Computed values

crystal	space group	system	functional	remark	result
tetragonal MgNiRh2B	P4/mbm	-	DFT-r2SCAN	-	maximum local magnetic moment 1.00 Bohr magnetons; spontaneous magnetization 0.16 T; magnitude of the spin polarization at the Fermi level 1 %; energetic preference for ferromagnetism over the lowest-lying alternative ordering 25 meV per magnetic atom
tetragonal Si9O16(OH)4	I-4	-	r²SCAN+rVV10	-	cell volume per atom 13.6 Å^3/atom
triclinic Pr6O8(O2)	P1	-	DFT-HSE06	4f levels left out	calculated minimum direct energy gap 5.33 eV
monoclinic Pt7Ga3	C2/m	-	DFT-PBE	-	density ρ 17.02 g/cc; signed distance to the hull of all other phases (positive above) 16 meV per atom; cohesive energy (E_coh) 5.14 eV per atom; DOS at the Fermi level 0.38 per eV per atom
tetragonal Cs2Ag2BrCl5	I4mm	-	HSEsol	-	calculated minimum direct energy gap 0.40 eV; density ρ 4.29 g/cc; signed distance to the hull of all other phases (positive above) 8 meV per atom
tetragonal Sc2Au2Tl	P4/mbm	-	DFT-r2SCAN	-	enthalpy of formation -0.71 eV per atom
monoclinic Na4Cu5O10	C2/m	-	DFT-r2SCAN	-	density ρ 4.16 g/cc; signed distance to the hull of all other phases (positive above) 46 meV per atom; cohesive energy (E_coh) 3.76 eV per atom; DOS at the Fermi level 0.37 per eV per atom
triclinic VBr3	P-1	-	a test of r²SCAN+U+rVV10's magnetic order (no splitting calculated)	-	average altermagnetic spin splitting (HSE06) 0.000 eV
monoclinic Cs2Zn3TeS3	Cc	-	DD-r²SCANH with spin-orbit coupling	-	calculated electronic band gap 4.28 eV
rhombohedral K4MnOF4	R3m	-	DFT-r2SCAN	-	magnetization M 0.00 μ_B/atom
orthorhombic Rb2Pt3Se4	Fddd	-	r²SCAN+rVV10	-	cell volume per atom 26.6 Å^3/atom
hexagonal LiSc2TaC2	P6_3/mmc	non-spin-polarized	DFT-r2SCAN	-	enthalpy of formation -0.58 eV per atom